Simulation summary

Compound  System  Method  Remark  Thermochemical threshold energy at 0 K [eV]
gas-phase ion-pair formation e⁻ + Ru(Me-amd)2(CO) → Ru(Me-amd)2⁻ + CO⁺ + e⁻  Me-amd: N,N'-dimethylacetamidinato  B2GP-PLYP-D3(BJ)//ωB97X-D3(BJ)  not checked against measurements; the double hybrid and the other functionals disagree; spin-contaminated; an electronic state is unsure  16.45
the gas-phase dissociative electron attachment e⁻ + AlMe(NMe2) → AlMe + NMe2⁻  -  ωB97M-V//ωB97X-D3(BJ)  not checked against measurements  1.75